First-principles data

[r²SCAN] V_O–S complex near the a-HfO2/a-In2O3 interface, 2.4 Å into the amorphous In2O3 from interface 1 (remark: one site in one model; a metastable level in HSE06; the glass itself may hold the carrier; includes a wider rearrangement of the stack; the same calculation in HSE06 missed its lab check): transition level above valence band of amorphous In2O3 (+3/+2) = 0.73 eV